Formula	Symmetry	Case	Functional	Result
magnesium silicon phosphide (MgSiP₂)	#33	-	r²SCAN	static dielectric constant ε0 10.1
BiBaO₂Cl	#63	p-type carriers	r2SCAN + SOC	Seebeck coefficient at 900 K and a carrier concentration of 1e+18 cm⁻³ 764 μV/K; Seebeck coefficient at 900 K and a carrier concentration of 1e+19 cm⁻³ 565 μV/K; Seebeck coefficient at 900 K and a carrier concentration of 1e+20 cm⁻³ 367 μV/K; Seebeck coefficient at 900 K and a carrier concentration of 1e+21 cm⁻³ 167 μV/K